Simulation summary

r2SCAN molecular dynamics predicts that the recoil ejection of AlF2 from the surface of AlN(0001) at an F coverage of 3/4 relative to the outermost Al atoms (E_kick = 18.94 eV away from the surface along its normal, on AlF2 as a whole incl. bridging ligands, single run, 3 Al-N and 2 F-Al anchoring bonds, Al 1.69 Å below the topmost atom, 1.00 nm² cell, 0 K) has a Δr_max of the slab atoms as the ejected AlF2 comes clear of 2.41 Å. r2SCAN molecular dynamics gives the recoil ejection of SiHO from the surface of H-capped Si0.5Ge0.5(100)-(2×1) surface (one H per dimer atom) to which 0.8 O per nm² have been added (kick along the outward normal to the group SiHO as a whole with ligands that it shared with its neighbours, which has 1 Si-Si, 1 Si-Ge and 1 O-Si bonds to the surface and whose Si lies 1.38 Å below the highest atom, 1.22 nm² cell at 0 K, one trajectory after a recoil of 10.59 eV) a Δr_max of the slab atoms as the ejected SiHO comes clear of 1.02 Å.